Crystal & Space group & Case & Functional & Remark & Result & experimental value \\
\hline
HgCd$_{4}$S$_{3}$Te$_{2}$ & Cm & neutral mercury-on-tellurium antisite defect (next to 2 Cd and 2 Hg), periodic cell with 30 atoms & HSE & - & calculated widest gap near the Fermi level 1.157 eV; calculated gap between filled and empty levels 1.157 eV & - \\
CrRbC$_{2}$O$_{6}$ & R$\bar{3}$ & neutral interstitial carbon, periodic cell with 40 atoms & CAM-B3LYP & - & calculated widest gap near the Fermi level 6.880 eV; calculated gap between filled and empty levels 6.880 eV; net spin moment of the cell 12 μB; largest spin moment on one atom 2.874 μB & - \\
AlInSc$_{4}$N$_{6}$ & Pmm2 & neutral scandium-on-aluminum antisite defect, periodic cell with 48 atoms & GGA-PBEsol & - & calculated widest gap near the Fermi level 0.539 eV; calculated gap between filled and empty levels 0.539 eV & - \\
R-Nb2O5 & C2/m & P substituting for O (next to 3 Nb), 1 in 30 & LDA & - & calculated widest gap near the Fermi level 0.549 eV; calculated gap between filled and empty levels 0.549 eV & undoped Nb2O5 (amorphous): band gap 3.4 eV \\
nevskite (bismuth monoselenide) & - & - & HSE & - & calculated widest gap near the Fermi level 0.251 eV; calculated gap between filled and empty levels 0.251 eV & - \\
Co$_{3}$C$_{2}$Se$_{2}$O$_{10}$ & C2/m & substitutional iron impurity at the cobalt site (site 1 of 2), substituted fraction x = 1/6 & PBEsol0 & doubtful & calculated widest gap near the Fermi level 3.069 eV & - \\
AgAuS & P21/m & - & GW (G₀W₀@r2SCAN) & - & calculated widest gap near the Fermi level 0.752 eV; calculated gap between filled and empty levels 0.752 eV & - \\
NaInGe2O6 & C2/c & S substituting for O (2-fold site), 1 in 24 & HSE & - & calculated widest gap near the Fermi level 3.632 eV; calculated gap between filled and empty levels 3.632 eV & - \\
CdSnGe2O7 & Imma & - & HSE & - & calculated widest gap near the Fermi level 2.548 eV; calculated gap between filled and empty levels 2.548 eV & - \\
LiV$_{3}$O$_{8}$ (lithium trivanadate) & P2$_{1}$/m & substitutional germanium impurity at the vanadium site (5-fold site), substituted fraction x = 1/12 & GGA-PBEsol & doubtful & calculated widest gap near the Fermi level 1.459 eV & - \\
hexagonal mercury oxide & - & substitutional titanium impurity at the mercury site, substituted fraction x = 1/12 & HSE & - & calculated widest gap near the Fermi level 1.869 eV; calculated gap between filled and empty levels 1.869 eV & undoped HgO (Pnma): band gap 2.2 eV \\
Pb$_{4}$MgS$_{4}$Se & C2/m & substitutional arsenic impurity at the selenium site, substituted fraction x = 1/5 & HSE & - & calculated widest gap near the Fermi level 0.995 eV; calculated gap between filled and empty levels 0.000 eV & - \\